First-principles data

With r2SCAN meta-GGA, we obtain for Al3Sc (L12, Cu3Au structure type), Σ5 (210)[001] symmetric tilt GB, Ag on Al site (one impurity atom per 1.12 nm²) (remark: not checked against measurements) a segregation energy from a substitutional site in bulk Al3Sc (negative if bound) (most stable site) of -0.59 eV.